Computed values

Within r2SCAN, LiRh3Cd4 (space group I4/mmm) is found to have a spectral reflectance R(λ) at 450 nm of 46 %, a spectral reflectance R(λ) at 550 nm of 54 %, a spectral reflectance R(λ) at 633 nm of 60 % and a spectral reflectance R(λ) at 650 nm of 61 %.
Ca3Zn2Ga2 (space group Pbcm) was studied in r2SCAN, where its N(EF) equals 0.36 per eV per atom.